## Zr10C9 (C2/c)
r2SCAN, from the optical spectrum results
ħω_p (Drude): 2.41 eV

## orthorhombic Sc3Pt4In (Pmma, #51)
r2SCAN, from the optical spectrum results
ħω_p (Drude): 5.59 eV